HSE06 hybrid DFT predicts that rhombohedral InHf6N (R-3) (remark: doubtful: it includes the strain energy of another functional's geometry) has an E_f of -0.51 eV atom⁻¹.
r2SCAN meta-GGA predicts that monoclinic VZr2S4Te2 (Cm) has a magnetic moment of 0.15 Bohr magnetons per atom.
r2SCAN meta-GGA predicts that a neutral missing hafnium atom in orthorhombic HfLaNO2 (I212121) (30-atom cell) (remark: doubtful) has a cell spin magnetic moment of 4 Bohr magnetons and a maximum local spin moment of 1.010 Bohr magnetons.
DFT (PBEsol) predicts that the (010) surface of ReFeP (Pnma) (5.6 Å film) has a mean NN distance of 2.247 Å, a film thickness t from the outermost nuclear positions of 3.958 Å and a minimum distance between any two atoms of 2.183 Å.